Computed values

At the r2SCAN+rVV10 shifted to the HSE06 gap level, CH₃ON₅ (Cc) shows a n (E ∥ b, λ = 589 nm) of 1.58, a principal refractive index at 589 nm (26° from a) of 1.81 and a refractive index at 589 nm at 51° to the c axis of 1.93.
At the r2SCAN shifted to the HSE06 gap level, Zr3GeO8 (I-42m) shows a n(E ⊥ c) at 589 nm of 2.15 and a refractive index at 589 nm for light polarized along c of 2.08.
According to r2SCAN shifted to the HSE06 gap, AgCdAsO₄ (Fdd2) has a real part of the refractive index for E ∥ a at 589 nm of 1.98, a n (E ∥ b, λ = 589 nm) of 1.99 and a refractive index at 589 nm for light polarized along c of 1.97.
According to r2SCAN+rVV10 shifted to the HSE06 gap, intermetallic Cs₃Au₃Bi₂ (R3̄m) has a n(E ⊥ c) at 589 nm of 4.15 and a refractive index at 589 nm for light polarized along c of 4.37.
At the r2SCAN+rVV10 shifted to the HSE06 gap level, ordered Ba₀.₅Ca₀.₅Se (R3̄m) shows a n(E ⊥ c) at 589 nm of 2.35 and a refractive index at 589 nm for light polarized along c of 2.37.
At the r2SCAN+U shifted to the HSE06 gap level, the magnesium chromium fluoride MgCrF₅ (Immm) shows a real part of the refractive index for E ∥ a at 589 nm of 1.47, a n (E ∥ b, λ = 589 nm) of 1.48 and a refractive index at 589 nm for light polarized along c of 1.46.
At the r2SCAN shifted to the HSE06 gap level, K₂CeAs₂O₆ (P3̄m1) shows a n(E ⊥ c) at 589 nm of 2.00 and a refractive index at 589 nm for light polarized along c of 1.82.
According to r2SCAN shifted to the HSE06 gap, the silver copper chloride Ag₂Cu₃Cl₈ (P1̄) has a refractive index at 589 nm at 44° to the c axis of 1.87, a principal refractive index at 589 nm (40° from a) of 2.18 and a 589 nm refractive index along an indicatrix axis inclined at 17° to b of 2.74.
According to r2SCAN shifted to the HSE06 gap, the sodium copper fluoride Na₂CuF₄ (P2₁/c) has a refractive index at 589 nm at 37° to the c axis of 1.39, a n (E ∥ b, λ = 589 nm) of 1.42 and a principal refractive index at 589 nm (40° from a) of 1.43.
According to r2SCAN shifted to the HSE06 gap, the potassium copper chloride K₃Cu₂Cl₉ (P3̄m1) has a n(E ⊥ c) at 589 nm of 2.81 and a refractive index at 589 nm for light polarized along c of 2.95.
According to r2SCAN shifted to the HSE06 gap, Ba₂Mn₂As₂O (C2/m) has a n (E ∥ b, λ = 589 nm) of 3.39, a principal refractive index at 589 nm (7° from a) of 3.44 and a refractive index approximately perpendicular to (001) at a wavelength of 589 nm of 3.87.
According to r2SCAN+U+rVV10 shifted to the HSE06 gap, the thallium iron bromide TlFeBr₄ (Pnna) has a real part of the refractive index for E ∥ a at 589 nm of 2.30, a n (E ∥ b, λ = 589 nm) of 2.21 and a refractive index at 589 nm for light polarized along c of 2.20.
According to r2SCAN shifted to the HSE06 gap, Pb(BF₄)₂ (C2/m) has a refractive index at 589 nm normal to the ab plane of 1.52, a real part of the refractive index for E ∥ a at 589 nm of 1.53 and a n (E ∥ b, λ = 589 nm) of 1.53.
According to r2SCAN+rVV10 shifted to the HSE06 gap, KH2ICl8 (P-1) has a 589 nm refractive index along an indicatrix axis inclined at 24° to b of 2.22, a principal refractive index at 589 nm (16° from a) of 2.24 and a refractive index at 589 nm for light polarized along c of 2.43.
At the r2SCAN+rVV10 shifted to the HSE06 gap level, C₁₃H₇F₆N₅ (C2/c) shows a refractive index at 589 nm at 30° to the c axis of 1.48, a n (E ∥ b, λ = 589 nm) of 1.85 and a principal refractive index at 589 nm (53° from a) of 2.00.
According to r2SCAN+U+rVV10 shifted to the HSE06 gap, Cr₃SeI₆Br (P3m1) has a n(E ⊥ c) at 589 nm of 3.47 and a refractive index at 589 nm for light polarized along c of 3.39.
At the r2SCAN shifted to the HSE06 gap level, Li4SeO5 (C2/c) shows a refractive index at 589 nm at 34° to the c axis of 1.70, a n (E ∥ b, λ = 589 nm) of 1.71 and a principal refractive index at 589 nm (26° from a) of 1.74.
According to r2SCAN+rVV10 shifted to the HSE06 gap, C₁₂H₁₆MgO₈ (P2₁/c) has a n (E ∥ b, λ = 589 nm) of 1.62, a refractive index at 589 nm at 32° to the c axis of 1.66 and a principal refractive index at 589 nm (29° from a) of 1.76.
According to r2SCAN shifted to the HSE06 gap, the sodium neptunium osmium oxide NaNpOsO₆ (P3̄1c) has a n(E ⊥ c) at 589 nm of 2.98 and a refractive index at 589 nm for light polarized along c of 2.28.
At the r2SCAN shifted to the HSE06 gap level, Hf₂ZrNi₄Bi₂Sb₂ (I4̄2m) shows a n(E ⊥ c) at 589 nm of 5.26 and a refractive index at 589 nm for light polarized along c of 5.28.
According to r2SCAN shifted to the HSE06 gap, the strontium aluminum phosphide SrAl₂P₂ (P6₃/mmc) has a n(E ⊥ c) at 589 nm of 3.34 and a refractive index at 589 nm for light polarized along c of 4.08.
According to r2SCAN+rVV10 shifted to the HSE06 gap, ScSiTe₃ (P3̄1m) has a n(E ⊥ c) at 589 nm of 3.95 and a refractive index at 589 nm for light polarized along c of 3.23.
According to r2SCAN+U+rVV10 shifted to the HSE06 gap, the sodium iron chloride NaFe₂Cl₆ (C2) has a principal refractive index at 589 nm (4° from a) of 1.82, a n (E ∥ b, λ = 589 nm) of 1.88 and a refractive index approximately perpendicular to (001) at a wavelength of 589 nm of 1.90.
At the r2SCAN+U shifted to the HSE06 gap level, the potassium tungsten fluoride K₂WF₇ (C2/c) shows a refractive index at 589 nm at 7° to the c axis of 1.48, a n (E ∥ b, λ = 589 nm) of 1.52 and a refractive index at 589 nm nearly parallel to a* of 1.54.
At the r2SCAN shifted to the HSE06 gap level, Al₂O₃ (aluminum(III) oxide) (Pnnm) shows a real part of the refractive index for E ∥ a at 589 nm of 1.53, a n (E ∥ b, λ = 589 nm) of 1.54 and a refractive index at 589 nm for light polarized along c of 1.56. When Al2O3 (corundum, R-3c) is measured, the refractive index is 1.76 (at 589.3 nm, along c, 293 K). When Al2O3 (sapphire, R-3c) is measured, the refractive index is 1.76 (single crystal, at 1000 nm, in the basal plane).
At the r2SCAN+U shifted to the HSE06 gap level, the bismuth manganese gallium oxide Bi₂MnGaO₆ (P1) shows a refractive index at 589 nm at 55° to the c axis of 2.36, a 589 nm refractive index along an indicatrix axis inclined at 17° to b of 2.47 and a principal refractive index at 589 nm (12° from a) of 2.51.
At the r2SCAN shifted to the HSE06 gap level, K₃YAs₂O₆ (P3̄m1) shows a n(E ⊥ c) at 589 nm of 1.83 and a refractive index at 589 nm for light polarized along c of 1.75.
At the r2SCAN shifted to the HSE06 gap with spin–orbit coupling level, the rubidium ytterbium bromide RbYbBr₃ (Pnma) shows a real part of the refractive index for E ∥ a at 589 nm of 1.80, a n (E ∥ b, λ = 589 nm) of 1.80 and a refractive index at 589 nm for light polarized along c of 1.79.
According to r2SCAN shifted to the HSE06 gap, CrGeON (Pmc2₁) has a real part of the refractive index for E ∥ a at 589 nm of 3.37, a n (E ∥ b, λ = 589 nm) of 2.41 and a refractive index at 589 nm for light polarized along c of 2.85.
At the r2SCAN+U shifted to the HSE06 gap level, the rubidium sodium manganese oxide Rb₂NaMnO₄ (P2₁/m) shows a n (E ∥ b, λ = 589 nm) of 1.79, a real part of the refractive index for E ∥ a at 589 nm of 1.80 and a refractive index at 589 nm for light polarized along c of 1.83.
According to r2SCAN+rVV10 shifted to the HSE06 gap, the thallium lead protactinium sulfide Tl₃Pb₂PaS₆ (C2/m) has a refractive index at 589 nm at 8° to the c axis of 3.04, a n (E ∥ b, λ = 589 nm) of 3.10 and a refractive index at 589 nm nearly parallel to a* of 3.10.
According to r2SCAN shifted to the HSE06 gap, the bismuth indium sulfide Bi₃In₅S₁₂ (C2/m) has a refractive index at 589 nm at 37° to the c axis of 3.25, a n (E ∥ b, λ = 589 nm) of 3.32 and a principal refractive index at 589 nm (37° from a) of 3.37.